Simulation summary

We ran DFT (r2SCAN) on Ge15P (R-3m) (small pair separation) and found that its DOS within ~0.4 eV of E_F is 0.087 states/eV per atom.
When a neutral Pd_{Hg} center in potarite (PdHg) (P4/mmm) (32 atoms/cell) is calculated with DFT (LDA), the DOS within ~0.4 eV of E_F is 0.303 states/eV per atom.
We ran r²SCAN+rVV10 on a neutral V_{N} center (site 3 of 4) in Nb4WCN4 (P3m1) (40 atoms/cell) and found that its DOS within ~0.4 eV of E_F is 0.306 states/eV per atom.
When Pt2IrNiSi4 (Pm) is calculated with DFT (LDA), the DOS within ~0.4 eV of E_F is 0.245 states/eV per atom.
When an Au_{Li} center in LiMg2Pt (R-3m) (+2% biaxial strain in the (111) plane, 1/8 doping) is calculated with DFT-PBE, the DOS within ~0.4 eV of E_F is 0.348 states/eV per atom.
We ran DFT-PBEsol on a Bi_{Ta} center in TaMoS2Se2 (P-6m2) (1 in every 4 substituted) and found that its DOS within ~0.4 eV of E_F is 0.285 states/eV per atom.
When Hf2Nb2C2PN (I4/mmm) is calculated with TPSS, the DOS within ~0.4 eV of E_F is 0.405 states/eV per atom.
We ran DFT-PBE on Cu substituting for Li in LiAg (R-3m) (1 in 16) and found that its DOS within ~0.4 eV of E_F is 0.333 states/eV per atom.
We ran DFT-PBE on a Zn_{Ag} center in NiAg (R-3m) (1 in every 16 substituted) (remark: doubtful) and found that its DOS within ~0.4 eV of E_F is 1.028 states/eV per atom, its DOS spin polarization near E_F is -17.78 % and its total magnetic moment per cell is 2.05 μ_B.
We ran DFT (LDA) on In substituting for Si in TaSiC2 (P63mc) (1 in 8) and found that its DOS within ~0.4 eV of E_F is 0.322 states/eV per atom.
We ran DFT-PBEsol on a P_{N} center in rock-salt ZrN (Fm-3m) (1 in every 16 substituted) and found that its DOS within ~0.4 eV of E_F is 0.318 states/eV per atom.
When P substituting for C (next to 4 Hf and 2 Ta) in HfTa2C3 (I4/mmm) (1 in 15) is calculated with DFT-PBE, the DOS within ~0.4 eV of E_F is 0.307 states/eV per atom.
When Sn substituting for Mg (site 2 of 7) in BaMg14Ga (Amm2) (7.14% Sn) is calculated with DFT-PBE, the DOS within ~0.4 eV of E_F is 0.467 states/eV per atom.
We ran revTPSS on Zn substituting for B in AlBSb2 (R3m) (1 in 7) and found that its DOS within ~0.4 eV of E_F is 0.148 states/eV per atom.
We ran DFT (r2SCAN) on a N_{C} center (next to 6 Zr) in Hf2Zr2WC5 (R-3m) (20% N-doped) and found that its DOS within ~0.4 eV of E_F is 0.244 states/eV per atom.
We ran r²SCAN+SOC on Pd substituting for Pt in Pt (Fm-3m) (1 in 27) and found that its DOS within ~0.4 eV of E_F is 1.329 states/eV per atom.